{"formula": "CaAu2 intermetallic", "sg": "#194", "xc": "r²SCAN", "bulk resistivity times mean free path along the axis where the product is largest [×10⁻¹⁶ Ω m²]": 19.7}